compound & space group & system & functional & remark & cleavage energy E$_{cl}$ [J/m2] \\
\hline
Cu2ZrS3 & P21/m & sheet, 2 layers & HSE06+D3 & doubtful: the cells may differ in a second way, such as a distortion that only some of them made, so their differences needn't come from the stated change & 0.35 \\